First-principles data

1. KAgF3 (Pnma), (100) surface, 12.3 Å film: LDA (remark: doubtful: it includes the strain energy of another functional's geometry) E_surf 0.40 J/m^2
2. Co3Ni2O8 (C2/m), (100) surface, 8.9 Å film: r2SCAN E_surf 0.96 J/m^2